crystal	system	method	remark	shift of the onset of the O K-edge absorption (relative to the same atom without the defect) [eV]	shift of the centroid of the O K-edge absorption (relative to the same atom without the defect) [eV]
amorphous In-Ga-Zn oxide (In:Ga:Zn = 1:1:2)	O atom (of a hydroxyl; neighbours Ga at 1.88 Å (which has 4 O), Zn at 2.04 Å (4 O); H at 0.981 Å; 0.98 Å from the defect) at interstitial H (charge +1; as a hydroxyl; nearest metals Ga at 2.3 Å, Zn at 2.4 Å, Ga at 2.7 Å, Zn at 2.9 Å and Ga at 3.6 Å)	LAK with a full core hole on r²SCAN geometries	such values missed their lab check; a learned potential made the glass	1.69	0.33